Calculations on N-site O in tetragonal CaNiCN [P4/nmm] (1 in 8) with LDA yield a density of states within about 0.4 eV of the Fermi level of 0.316 states/eV per atom.
With r2SCAN+SOC, we obtain for neutral C in an interstitial position in tetragonal LaIrCoP₂ [I4̄m2] (25-atom cell, from the pure elements) (remark: doubtful: it includes the strain energy of another functional's geometry) a formation energy of 0.44 eV.